DFT results

compound & symmetry & case & method & remark & result \\
\hline
BaAl2Si2 & Pnma & relaxed using the r2SCAN functional, b the shortest axis and c the longest & r²SCAN+SOC + Boltzmann transport with a constant relaxation time & the same calculation in r2SCAN missed its lab check on Hall coefficients for a constant mean free path; its Fermi surface is small, so slight doping could change this greatly; the mean Hall coefficient's sign depends on the scattering that is assumed; so anisotropic that a polycrystal's value can lie far from the mean & ordinary weak-field Hall coefficient at 295 K (negative if electron-like) (field along a) -8.79 ×10⁻¹⁰ m³/C; ordinary weak-field Hall coefficient at 295 K (negative if electron-like) (field along b) -12.2 ×10⁻¹⁰ m³/C; ordinary weak-field Hall coefficient at 295 K (negative if electron-like) (field along c) -72.1 ×10⁻¹⁰ m³/C; ordinary weak-field Hall coefficient at 295 K (negative if electron-like) (averaged over directions) -31.0 ×10⁻¹⁰ m³/C \\
AlB2-type ZrB2 & - & structure optimized with r2SCAN & r²SCAN + Boltzmann transport with a constant mean free path & this method missed its lab check & ordinary weak-field Hall coefficient at 295 K (negative if electron-like) (field along a) -19.2 ×10⁻¹⁰ m³/C; ordinary weak-field Hall coefficient at 295 K (negative if electron-like) (field along c) -12.2 ×10⁻¹⁰ m³/C; ordinary weak-field Hall coefficient at 295 K (negative if electron-like) (averaged over directions) -16.8 ×10⁻¹⁰ m³/C \\
RhSb & Pnma & r2SCAN structure, axes b < a < c & r²SCAN+SOC + Boltzmann transport with a constant relaxation time & the same calculation in r2SCAN missed its lab check on Hall coefficients for a constant mean free path; the mean Hall coefficient's sign depends on the scattering that is assumed & ordinary weak-field Hall coefficient at 295 K (negative if electron-like) (field along a) 3.73 ×10⁻¹⁰ m³/C; ordinary weak-field Hall coefficient at 295 K (negative if electron-like) (field along b) -4.58 ×10⁻¹⁰ m³/C; ordinary weak-field Hall coefficient at 295 K (negative if electron-like) (field along c) 8.03 ×10⁻¹⁰ m³/C; ordinary weak-field Hall coefficient at 295 K (negative if electron-like) (averaged over directions) 2.39 ×10⁻¹⁰ m³/C \\
BaSi & Cmcm & at the r2SCAN equilibrium geometry, lattice constants ordered c < a < b & r²SCAN + Boltzmann transport with a constant relaxation time & this method missed its lab check on Hall coefficients for a constant mean free path; the mean Hall coefficient's sign depends on the scattering that is assumed; so anisotropic that a polycrystal's value can lie far from the mean & ordinary weak-field Hall coefficient at 295 K (negative if electron-like) (field along a) -39.0 ×10⁻¹⁰ m³/C; ordinary weak-field Hall coefficient at 295 K (negative if electron-like) (field along b) 116 ×10⁻¹⁰ m³/C; ordinary weak-field Hall coefficient at 295 K (negative if electron-like) (field along c) -14.4 ×10⁻¹⁰ m³/C; ordinary weak-field Hall coefficient at 295 K (negative if electron-like) (averaged over directions) 20.8 ×10⁻¹⁰ m³/C \\
LaRhSn & P-62m & structure optimized with r2SCAN & PBEsol + Boltzmann transport with a constant relaxation time & the same calculation in r2SCAN missed its lab check on Hall coefficients for a constant mean free path & ordinary weak-field Hall coefficient at 295 K (negative if electron-like) (field along a) -0.909 ×10⁻¹⁰ m³/C; ordinary weak-field Hall coefficient at 295 K (negative if electron-like) (field along c) 7.90 ×10⁻¹⁰ m³/C; ordinary weak-field Hall coefficient at 295 K (negative if electron-like) (averaged over directions) 2.03 ×10⁻¹⁰ m³/C \\
YRu3B2 & P6/mmm & structure optimized with r2SCAN & r²SCAN+SOC + Boltzmann transport with a constant mean free path & the same calculation in r2SCAN missed its lab check & ordinary weak-field Hall coefficient at 295 K (negative if electron-like) (field along a) 0.217 ×10⁻¹⁰ m³/C; ordinary weak-field Hall coefficient at 295 K (negative if electron-like) (field along c) 0.038 ×10⁻¹⁰ m³/C; ordinary weak-field Hall coefficient at 295 K (negative if electron-like) (averaged over directions) 0.157 ×10⁻¹⁰ m³/C \\
SrBi3 & Pm-3m & r2SCAN structure & HSE06 + Boltzmann transport with a constant relaxation time & the same calculation in r2SCAN missed its lab check on Hall coefficients for a constant mean free path; without dispersion, so weakly bound layers or chains may lie too far apart & ordinary weak-field Hall coefficient at 295 K (negative if electron-like) 1.12 ×10⁻¹⁰ m³/C \\
YIr2Si2 & I4/mmm & r2SCAN structure & r²SCAN + Boltzmann transport with a constant relaxation time & this method missed its lab check on Hall coefficients for a constant mean free path & ordinary weak-field Hall coefficient at 295 K (negative if electron-like) (field along a) 5.77 ×10⁻¹⁰ m³/C; ordinary weak-field Hall coefficient at 295 K (negative if electron-like) (field along c) 4.29 ×10⁻¹⁰ m³/C; ordinary weak-field Hall coefficient at 295 K (negative if electron-like) (averaged over directions) 5.28 ×10⁻¹⁰ m³/C \\